{"compound": "Nb2MoWSe8", "system": "sheet", "method": "PET-MAD-S 1.6 (machine-learned potential)", "ΔH_f [eV atom⁻¹]": -0.8}